Calculated properties

Within HSE06 on r²SCAN geometries, 4H-SiC (P63mc) with Cd on 2.78% of the C sites (1.3×10²¹ cm⁻³) (periodic array of neutral dopants, site beside 4 Si (hexagonal), at the undoped r2SCAN lattice, site symmetry 3m, no spin-orbit coupling) (remark: not checked against measurements; another form is close in energy, and other methods may prefer it) is found to have a calculated centroid of the minority-spin Cd p-derived in-gap level, measured from the valence band maximum of 1.93 eV, a calculated minority-spin Cd p gap-level bottom above the VBM of 1.80 eV, a calculated top of the minority-spin Cd p level in the gap above the valence band edge of 2.02 eV, an occupancy of the minority-spin in-gap Cd p level of 100 % and a share on Cd of the minority-spin Cd p level in the gap of 30 %.